- α-quartz SiO2(10-10) with 7.6 × 10¹⁴ vicinal silanols cm⁻², etch step (*O)SiF3 + HF(g) → *OH + SiF4(g) (HF breaking the last Si-O back bond, with a neighbouring group of the surface as the proton's relay; once the site has reacted with 2 HF), 1.31 nm² surface cell: rev-vdW-DF2//r2SCAN+rVV10 (remark: not checked against measurements) adsorption energy before reaction (negative if bound) -0.57 eV, reaction energy (from the separated reactants to the separated products, at the best site found) -0.32 eV
- Br/Ge(100)-(2×1) with Br-Ge-Ge-Br dimers, etch step (*Ge)2(*GeBr)GeBr + HCl(g) → (*Ge)2GeBrCl + *GeHBr (HCl breaking the Ge-Ge dimer bond), 1.28 nm² surface cell: rev-vdW-DF2//r2SCAN+rVV10 (remark: not checked against measurements) adsorption energy before reaction (negative if bound) -0.19 eV, reaction energy (from the separated reactants to the product) 0.53 eV
- chlorinated α-Al2O3(0001), with 5.1 terminal Cl and 5.1 bridging OH per nm², reaction O-H* + Hf(NEtMe)4 → O-Hf(NEtMe)3* + HNEtMe (first ligand exchange), 1.37 nm² cell: rev-vdW-DF2//r2SCAN+rVV10 (remark: not checked against measurements) adsorption energy before reaction (negative if bound) -0.51 eV, reaction energy (from the separated reactants to the separated products, at the best site found) -0.84 eV
- Cl/Si(100)-(2×1) with Cl-Si-Si-Cl dimers, etch step (*Si)SiCl3 + H2O(g) → *SiH + SiCl3(OH)(g) (H2O breaking the last Si-Si back bond; once the site has reacted with 2 Cl2), 1.18 nm² surface cell: HSE06-D3(BJ)//r2SCAN+rVV10 with a ωB97M-V cluster correction (remark: not checked against measurements; includes the strain of a crowded layer) adsorption energy before reaction (negative if bound) -0.10 eV
- otherwise hydrogen-terminated 4H-SiC(11-20) surface, reaction SiH2(g) + CH3* → CH2(SiH3)* (insertion in a surface bond) at a surface Si atom, with H bonded to a neighboring C, cell area 1.07 nm²: HSE06-D3(BJ)//r2SCAN+rVV10 (remark: not checked against measurements) adsorption energy before reaction (negative if bound) -0.53 eV, reaction energy (from the separated reactants to the product) -2.75 eV
- H-terminated Si0.5Ge0.5(100)-(2×1) with one H per dimer atom, etch step (*Ge)(*Si)GeF2 + HF(g) → (*Si)GeF3 + *GeH (HF breaking the Ge-Ge back bond; once the site has reacted with 1 HF), Ge site (starting bonds F 1.75, F 1.77, Si 2.39, Ge 2.43 Å) whose 2.43 Å bond is broken, cell area 1.22 nm²: RPBE//r2SCAN+rVV10 (remark: not checked against measurements; one random arrangement of the alloy) adsorption energy before reaction (negative if bound) -0.14 eV, reaction energy (from the separated reactants to the product) 0.40 eV
- β-Si3N4(0001) with 6.0 NH2 and 6.0 NH per nm², reaction N-Ti(NH2)2(NMe2)* + NH3 → N-Ti(NH2)3* + HNMe2 (co-reactant's ligand exchange; following N-H* + Ti(NMe2)4 → N-Ti(NMe2)3* + HNMe2 and then N-Ti(NMe2)3* + NH3 → N-Ti(NH2)(NMe2)2* + HNMe2 and then N-Ti(NH2)(NMe2)2* + NH3 → N-Ti(NH2)2(NMe2)* + HNMe2; the grafted Ti is bonded to one NH of the surface), 1.50 nm² cell: RPBE//r2SCAN+rVV10 (remark: not checked against measurements) adsorption energy before reaction (negative if bound) 0.10 eV, reaction energy (from the separated reactants to the separated products) -0.04 eV, reaction energy (from the separated reactants to the adsorbed products, before desorption) 1.01 eV, desorption energy of the gaseous product -1.05 eV
- hydrogen-passivated (2×1) reconstruction of the germanium (001) surface, outside the reaction site, reaction SiH3Cl(g) → SiH2Cl* + H* (dissociative adsorption; SiH2Cl goes to the Ge atom and H to the Sn atom) at the two atoms of one dimer (bare Ge and bare Sn), 2.56 nm² surface cell: RPBE//r2SCAN+rVV10 (remark: not checked against measurements) adsorption energy before reaction (negative if bound) 0.17 eV, reaction energy (from the separated reactants to the product) -0.57 eV
- hydroxylated m-HfO2(001) surface with 7.6 nm⁻² of bridging OH, reaction O-TaCl4* + H2O → O-TaCl3(OH)* + HCl (co-reactant's ligand exchange; following O-H* + TaCl5 → O-TaCl4* + HCl; the grafted Ta is bonded to two O of the surface), 1.06 nm² supercell: HSE06-D3(BJ)//r2SCAN+rVV10 (remark: not checked against measurements) adsorption energy before reaction (negative if bound) -1.14 eV, reaction energy (from the separated reactants to the separated products, at the best site found) -0.16 eV
- amorphous form of GaF3, ligand transfer F* + TiCl4 → Cl* + TiFCl3, which hands Cl to a top Ga atom (originally bonded to 5 F), 1.39 nm² surface cell: r2SCAN+rVV10 (remark: not checked against measurements; a ligand has nearly transferred in the adsorbed state; one site of one small amorphous model) adsorption energy before reaction (negative if bound) -1.44 eV
- α-AlF3(01-12) plus one AlF3 unit, ligand transfer F* + SOCl2 → Cl* + SOFCl, which hands Cl to the added Al atom (originally bonded to 5 F), 1.92 nm² surface cell: ωB97M-V//r2SCAN+rVV10 (remark: not checked against measurements) adsorption energy before reaction (negative if bound) -1.59 eV, reaction energy (from the separated reactants to the separated products) 0.37 eV, reaction energy (from the separated reactants to the adsorbed products, before desorption) -1.12 eV, desorption energy of the gaseous product 1.50 eV, reaction energy (from the separated reactants to the separated products, in the surface's lowest form found) 0.13 eV
- clean InN(11-20) surface, reaction Ga(CH3)3(g) → Ga(CH3)2* + CH3* (dissociative adsorption; Ga(CH3)2 goes to the N atom and CH3 to the In atom) at two bonded surface atoms (bare In and bare N), 1.40 nm² surface cell: rev-vdW-DF2//r2SCAN+rVV10 (remark: not checked against measurements) adsorption energy before reaction (negative if bound) -1.51 eV, reaction energy (from the separated reactants to the product) -1.86 eV
- Ti(0001) clean surface, reaction CoCp(CO)2 → Co(C5H5)(CO)* + CO* (dissociative adsorption), 1.19 nm² surface cell: r2SCAN+rVV10 (remark: not checked against measurements; may bind too weakly, as it quenches the slab's magnetism in r2SCAN+rVV10; r2SCAN+rVV10's magnetism here may be an artefact) adsorption energy before reaction (negative if bound) -7.35 eV
- bare InP(110), reaction H2O → OH* + H* (dissociative adsorption), 1.47 nm² cell: ωB97M-V//r2SCAN+rVV10 (remark: not checked against measurements) adsorption energy before reaction (negative if bound) -0.94 eV, reaction energy (from the separated reactants to the product) 0.46 eV, reaction energy (from the separated reactants to the product, at the best site found) -0.46 eV
- (100) HfF4 surface, ligand transfer F* + Sn(acac)2 → acac* + SnF(acac), which hands acac to a top Hf atom (originally bonded to 6 F), 1.52 nm² surface cell: ωB97M-V//r2SCAN+rVV10 (remark: not checked against measurements) adsorption energy before reaction (negative if bound) -2.10 eV, reaction energy (from the separated reactants to the separated products) -1.40 eV, reaction energy (from the separated reactants to the adsorbed products, before desorption) -1.82 eV, desorption energy of the gaseous product 0.42 eV, reaction energy (from the separated reactants to the separated products, in the surface's lowest form found) -1.50 eV
- bare m-ZrO2(-111) surface, etch step *ZrBr + HBr(g) → *ZrBr-Br + H (on 1 O), where Br is shared with Zr (HBr splitting its H-Br bond; once the site has reacted with 1 HBr), 1.33 nm² surface cell: r2SCAN+rVV10 (remark: not checked against measurements) adsorption energy before reaction (negative if bound) -0.73 eV